When the (01-12) trigonal NaTi2O3 surface (space group P-3m1) is calculated with r2SCAN, the E_surf is 0.89 J m⁻².
When Bi6RuO12 (space group P-1) is calculated with r2SCAN, the bulk elastic modulus is 81 GPa.
When lutetium iron garnet (Lu3Fe5O12) is calculated with r²SCAN+U, the shear modulus is 77 GPa and the modulus of elasticity is 201 GPa.
When triclinic GdAg18Rh5F36 (space group P-1) is calculated with r2SCAN, the density is 6.51 g cm⁻³, the energy above the convex hull of competing phases is 14 meV atom⁻¹ and the atomization energy per atom is 3.52 eV atom⁻¹.
When rhombohedral ZnAlSbTe (space group R3m) is calculated with r²SCAN+rVV10, the density is 4.94 g cm⁻³, the energy above the convex hull of competing phases is 9 meV atom⁻¹ and the atomization energy per atom is 3.04 eV atom⁻¹.
When triclinic Mo6NiZn3N2 (space group P1) is calculated with r2SCAN, the cell volume per atom is 12.8 Å³ per atom.
When monoclinic GaPaO4 (space group P2/c) is calculated with r2SCAN, the calculated minimum direct energy gap is 3.41 eV.
When orthorhombic CsRbNa2TiO4 (space group Ima2) is calculated with r²SCAN+rVV10, the density is 3.86 g cm⁻³, the energy above the convex hull of competing phases is 19 meV atom⁻¹ and the atomization energy per atom is 4.54 eV atom⁻¹.
We ran r2SCAN on monoclinic CaGaGeN3 (space group Cc) and found that its E_form is -0.75 eV atom⁻¹.
We ran r2SCAN on the (10-12) surface of PtRhO2 (space group P63/mmc) (slab: large) and found that its E_ads of H2O (r2SCAN) is -1.06 eV, its E_ads of NH3 (r2SCAN) is -1.67 eV and its H2O adsorption energy minus NH3 adsorption energy with the r2SCAN meta-GGA functional is 0.61 eV.
When orthorhombic MgZnSiO4 (space group I212121) is calculated with r2SCAN, the density is 3.82 g cm⁻³, the energy above the convex hull of competing phases is 37 meV atom⁻¹ and the atomization energy per atom is 5.36 eV atom⁻¹.
When orthorhombic LiZnScO3 (space group Pnma) is calculated with r²SCAN+rVV10, the E_form is -2.71 eV atom⁻¹.